First-principles data

With transition-state theory on r2SCAN+rVV10, we obtain for the ligand transfer F* + AlF(CH3)2 → CH3* + AlF2(CH3), which hands CH3 to a top Si atom (originally bonded to 3 O and 1 F) on α-cristobalite SiO<sub>2</sub>(101) with 4.9 F atoms per nm² (in-plane supercell area: 1.63 nm2) (remark: this method missed its lab check on barriers; a higher saddle may lie on the way) a log10 r (r in s⁻¹ per free site) from the gas phase at 1 Torr, 150 °C of -4.2, a log10 r (r in s⁻¹ per free site) from the gas phase at 1 Torr, 250 °C of -3.5, a log10 r (r in s⁻¹ per free site) from the gas phase at 1 Torr, 350 °C of -3.0, a log10 of the first-order rate constant in s⁻¹ for reaction of the adsorbed reactant at 150 °C of 0.7, a log10 of the first-order rate constant in s⁻¹ for reaction of the adsorbed reactant at 250 °C of 2.7 and a log10 of the first-order rate constant in s⁻¹ for reaction of the adsorbed reactant at 350 °C of 4.0.